Simulation summary

Within r2SCAN+rVV10, the etch step (*O)3Si(OH) + HF(g) + NH3(g) → (*O)2SiF(OH) + *OH + NH3(g) (HF breaking the Si-O back bond, with NH3 as the proton's relay) on amorphous SiO2 with 1.4 free OH per nm² (at the Si that starts bonded to O at 1.62, O at 1.63, O at 1.65 and O at 1.66 Å, whose 1.66 Å bond breaks, 1.45 nm² cell) (remark: one patch of a glass that a learned potential made; one site of one small amorphous model; the surface is metastable, as it has a lower form) is found to have a change in zero-point energy on co-adsorption of the two molecules before they react of 0.17 eV.